Calculated properties

| Compound | Space group | System | Method | Remark | Result |
|---|---|---|---|---|---|
| a-Hf$_2$Si$_2$O$_5$N$_2$ | - | reaction Hf-N + NH3 → Hf-NH2 + H-N of one molecule with one Hf-N bond, one representative site, still adsorbate-free, r(Hf–N) = 2.38 Å, first shell of attacked Hf: 4 O + 2 N, of leaving N: 2 Si + 2 Hf, at 94°, 96° and 141° from the N–Hf bond | r2SCAN+rVV10 | a learned potential made the glass | partial charge of the attacked hafnium from Bader analysis 2.60 e; atoms-in-molecules (AIM) net charge of the leaving nitrogen -2.18 e |
| a 2-atom Co cluster on monolayer MoSe2 | - | lowest form found, unreacted with the surface | r2SCAN+rVV10 | this method missed its lab check; an atom lies within the surface; rests on an intact structure that is metastable against reacting with the surface; the flat form isn't level | E$_b$/n relative to isolated adatoms (positive = attractive) 0.33 eV; energy cost of splitting off one atom as an isolated adatom 0.66 eV; E$_b$/n relative to isolated gas-phase atoms (positive = bound) 2.32 eV |
| isolated neutral Cd–La atom pair | - | lowest state found, positive when the dipole vector (− to +) points toward La | scalar-relativistic r2SCAN | - | μ at 0.8 Å separation -1.58 D; μ at 0.9 Å separation 0.30 D; μ at 1 Å separation 2.27 D; μ at 1.1 Å separation 3.80 D; μ at 1.2 Å separation 5.22 D; μ at 1.3 Å separation 6.21 D |
| amorphous In$_2$O$_3$ | - | In atom (neighbours O at 2.11, 2.13, 2.13, 2.20 and 2.27 Å; nearest metal In at 3.19 Å; 2.39 Å from the defect) at an O vacancy (charge +2; the missing O was bonded to 4 In; nearest metals In at 2.2 Å, In at 2.4 Å, In at 2.4 Å, In at 2.7 Å and In at 4.0 Å) | HSE06 on r2SCAN geometries | such values missed their lab check, which had only other elements; a learned potential made the glass | ¹¹⁵In C_Q -235 MHz; asymmetry parameter η of the electric field gradient tensor 0.49 |
| bare amorphous InGaZnO4 | - | Zn atom (bonded to 2 Cl, and to 2 O of the surface) of intact adsorbed ZnCl2, coverage 0.86 per nm² | r2SCAN on r2SCAN+rVV10 geometries | one small patch, and a learned potential made the glass | ground-state QTAIM charge of Zn 1.23 e; Bader charge of Zn with the core hole (hole charge included) 1.80 e; Bader electrons gained by the adsorbate upon core-hole creation (overestimates the charge transfer) 0.28 |
| hydrogen interstitial near the interface between monoclinic HfO$_2$(001) and amorphous SiO$_2$ | - | 0.5 Å deep in the amorphous SiO$_2$ measured from interface #1, number of bonds: 1 to O for charge +1 e, 2 to Hf for charge -1 e | r²SCAN | one site in one model; the H stays a proton, with its electrons on the stack's own atoms; its depth differs with its charge; the same calculation in HSE06 missed its lab check | defect effective U parameter centered on charge state 0 -3.43 eV |
| second intermediate in the H$_3$PO$_4$-assisted hydrolysis of the Si–N bond of Si(NH$_2$)F$_2$-NH$_2$ (silicon nitride cluster model) in aqueous solution | - | 3 further explicit waters, etchant at 1 mol/L, associative path; at this point: adduct | ωB97M-V/SMD//B3LYP-D4 | - | bond order (Wiberg) of the Si–N linkage to the departing fragment 0.51; IAO charge on the central Si atom 1.98 e; IAO-derived partial atomic charge on the N being displaced -0.78 e; Si-O WBO (newly formed bond) 0.69 |
| isolated neutral Tc–Ir atom pair | - | energy: CM frame, scattering: classical, potential: repulsive part, state: lowest found | scalar-relativistic MP2 | not checked against measurements; less sure, as one determinant describes the pair poorly; far from CCSD(T), as second order isn't enough | momentum-transfer cross section at 100 eV 4.83 Å² |
| a free-standing (110) film of 7 cation layers cut from polar orthorhombic (Pca21) HfO2 | - | polar axis c, bare | r2SCAN+rVV10 | not checked against measurements | cation layer 1–2 spacing (numbering from the higher-E$_{vac}$ side) 1.816 angstrom; cation layer 2–3 spacing (numbering from the higher-E$_{vac}$ side) 1.665 angstrom; cation layer 3–4 spacing (numbering from the higher-E$_{vac}$ side) 2.033 angstrom; cation layer 4–5 spacing (numbering from the higher-E$_{vac}$ side) 1.527 angstrom; cation layer 5–6 spacing (numbering from the higher-E$_{vac}$ side) 2.189 angstrom; cation layer 6–7 spacing (numbering from the higher-E$_{vac}$ side) 1.307 angstrom |
| amorphous phase of In-Ga-Zn-O with 1:3:6 cation stoichiometry | - | Zn atom (bonded to 4 O; 1.94 Å from the defect) at an O vacancy (charge +2; the missing O was bonded to 1 Ga and 3 Zn; nearest metals Zn at 1.9 Å, Zn at 2.4 Å, Ga at 2.8 Å, Zn at 3.0 Å and Zn at 3.1 Å) | HSE06 on r2SCAN geometries | such values missed their lab check; a learned potential made the glass | ⁶⁷Zn NQCC (C_Q) 32.4 MHz |
| (Si2Ga)≡N• dangling bond near the Si$_3$N$_4$/polar GaN interfaces | - | 1.5 Å into the amorphous Si3N4 from interface 1, the Ga face, (0001), of GaN against Si3N4, total charge 0, reaction: N-H + H′2 → N-H′ + HH′ | r²SCAN | one path at one site in one model; only H's modes are counted; not checked against measurements | zero-point vibrational energy (ZPVE) correction to the forward barrier height, with H -0.108 eV; zero-point energy correction to the forward activation energy, with deuterium -0.076 eV; zero-point contribution to the barrier of the back reaction with hydrogen -0.108 eV; zero-point energy correction to the reverse barrier for deuterium -0.077 eV; ΔZPE of reaction for H 0.000 eV; reaction-energy shift from zero-point motion for ²H 0.000 eV |
| dissociation of adsorbed AlH$_2$(acac) into adsorbed AlH$_2$ and adsorbed acetylacetonate on the (110) surface of Mo | - | acac: acetylacetonate | optB88-vdW//rev-vdW-DF2 | this method puts whole depositions too far uphill | reaction energy for separately adsorbed reactants and products 0.17 eV |
| cubic CaF$_2$ | - | zinc interstitial (Zn$_{\mathrm{i}}$), μ$_i$ = μ$_i$(pure element) for every species | HSE | a lower state may be missing; not checked against measurements | defect formation enthalpy with the Fermi energy at midgap 2.15 eV; lowest-formation-energy charge state at midgap 2 e; formation energy at the VBM for charge state +2 -7.29 eV; formation energy at the VBM for charge state 0 5.04 eV; formation energy at the VBM for charge state -2 22.45 eV |
| cubic Y$_2$O$_3$ | - | boron on the oxygen site (BO) | r²SCAN | - | shortest B–O separation, defect charge +5 1.48 angstrom; displacement of B from the lattice site in charge state +5 2.36 angstrom; shortest B–O separation, defect charge +4 1.50 angstrom; displacement of B from the lattice site in charge state +4 2.78 angstrom; shortest B–O separation, defect charge +3 1.40 angstrom; displacement of B from the lattice site in charge state +3 2.25 angstrom |
| (2×2) phase of fcc-site O on Ir(111) at 1/4 ML coverage | - | C atom (in C9H15Pt; bonded to 3 C and Pt) of the adsorbed product of the step Pt(MeCp)Me3 → C9H15Pt* + H* (Pt(MeCp)Me3 dissociates at a C-H bond of the ring's methyl), at a coverage of 0.98/nm² | r2SCAN+rVV10 | the product may have lower forms | min. C-C bond distance 1.40 angstrom; longest C-C bond distance 1.48 angstrom; interatomic distance between bonded C and Pt atoms 2.38 angstrom; vertical position with respect to the top non-H surface atom prior to adsorption 1.5 angstrom |
| gas-phase reaction NbMe5 + H2O → NbMe4(OH) + CH4 | - | - | CCSD(T)//PBE0-D3(BJ) | not checked against measurements | reaction enthalpy change, ΔH$_{rxn}$ (298 K) -160.4 kJ/mol |
| gaseous GeMe3(OPh)⁺ | - | doublet, cation of: trimethyl(phenoxy)germane | ωB97X-D3(BJ) | - | r(Ge-C) (center to ligand) 1.929 angstrom; Ge–O interatomic distance 1.937 angstrom; smallest C–Ge–C valence angle 115 °; max. bond angle C-Ge-C 117 °; minimum bond angle θ(C–Ge–O) 98 °; largest C–Ge–O bond angle 104 ° |
| t-phase ZrO$_2$ (P42/nmc) with 9.38% Ni (cation-site basis) and 4.69% compensating O vacancies (O-site basis) | - | 0 GPa, Zr$_{29}$Ni$_3$O$_{61}$ quasirandom supercell, single configuration | HSE | not checked against measurements; the tetragonal cell is distorted, and is tetragonal only on average | smallest of the three pseudocubic lattice parameters 5.069 angstrom; intermediate pseudocubic lattice constant 5.103 angstrom; largest pseudocubic lattice parameter 5.115 angstrom |
| the reaction CH3C(CH)NH* → CH3C(CH)N* + H* on Si-terminated CoSi2(111) | - | - | rev-vdW-DF2 | this method missed its lab check | forward activation barrier from the adsorbed reactant 1.17 eV |
| bare TiN (100) substrate | - | O atom (in O3Ru; bonded to Ru, and to Ti of the surface; one of 3 alike) of the adsorbed product of the step RuO4 → RuO3* + O*, at a coverage of 0.86/nm² | PBEsol ΔSCF on r2SCAN+rVV10 geometries | its lab check passed, but had no case like this; may be in another magnetic state; the product may have lower forms | E$_B$(O 1s) (E$_F$ = 0, calibrated to one experimental line) 529.58 eV |
| t-phase ZrO$_2$ (P42/nmc) with 12.5% Er (cation-site basis) and 3.12% compensating O vacancies (O-site basis) | - | 0 GPa, Zr$_{28}$Er$_4$O$_{62}$ quasirandom supercell, single configuration | r2SCAN+rVV10 | - | average AIM (Bader) charge of Er 2.23 e; average AIM (Bader) charge of Zr 2.69 e; average AIM (Bader) charge of O -1.36 e |
| α-quartz SiO$_2$ | #154 | sulfur-vacancy pair (SO–VO), spin magnetic moments of 1 and 0 μB in charge states +1 and 0, respectively, metastable in charge state 0 | HSE | one charge is never the lowest (negative U); such energies were too low in their lab check | E$_{em}$ for electron capture at q = +1 (vertical, if radiative) 1.49 eV; vertical electron photoionization energy of the defect in charge state 0 4.39 eV; E$_{em}$ for hole capture at q = 0 (vertical, if radiative) 3.44 eV; vertical valence-band-to-defect transition energy, initial charge +1 6.33 eV |
| Me3Ga adsorbed on adsorbate-free Pd(111) | - | coverage 0.95 per nm², reacted: split into GaCH3 (on Pd) and 2 × CH3 (on Pd), 2 Ga-C bonds opened | vdW-DF2 | the same calculation in r2SCAN+rVV10 missed its lab check | reaction energy for chemisorption from the gas, with reaction at the surface (negative = exothermic) -1.98 eV |
| gas-phase electron–IrO$_3$ collision process yielding the IrO$_2$⁺ fragment ion, a neutral O atom and 2 free electrons | - | - | B2GP-PLYP-D3(BJ)//ωB97X-D3(BJ) | not checked against measurements; the double hybrid and the other functionals disagree; spin-contaminated | thermochemical reaction threshold ΔE(0 K) 13.82 eV |